DFT results

LiNi2P2 [I4/mmm], element: Ni; r2SCAN, with a core hole; mean Ni 2p3/2 core-level binding energy from core-hole calculations 852.91 eV; site-to-site spread in Ni 2p3/2 binding energy (max − min) 0.00 eV
TbNi2CuSi6 [#63], element: Ni; r2SCAN, with a core hole; mean Ni 2p3/2 core-level binding energy from core-hole calculations 854.29 eV; site-to-site spread in Ni 2p3/2 binding energy (max − min) 0.12 eV